Simulation summary

[hybrid DFT (HSE06)] Ba2CuInO3S (#129): heat of formation = -1.9 eV per atom
[DFT (r2SCAN)] MgHg2Cd2Te5 (#160): heat of formation = -0.5 eV per atom
[MS-B86bl] RhPd3 (#59) (remark: doubtful: it includes the strain energy of another functional's geometry): heat of formation = 0.1 eV per atom
[r²SCAN+SOC] SrZnBiF (P4/nmm): heat of formation = -1.8 eV per atom
[DFT (PBEsol)] BeCu2ZrS4 (#40): heat of formation = -0.9 eV per atom
[DFT (PBEsol)] Ba3Ag2Bi4 (#12): heat of formation = -0.6 eV per atom
[DFT (LDA)] ZrSn2 (P6422) (remark: doubtful: it includes the strain energy of another functional's geometry): heat of formation = -0.5 eV per atom
[SevenNet-0 (machine-learned potential)] HfCoGe2 (#129): heat of formation = -0.6 eV per atom